DFT results

(103) Mn2Be surface (I4/mcm); DFT-r2SCAN; surface energy σ 2.34 J/m²
(111) cotunnite strontium difluoride surface; DFT-r2SCAN; surface energy σ 0.67 J/m² [experiment: SrF2 (Fm-3m): surface energy = 0.42 J/m² (single crystal, (111) face, cleavage)]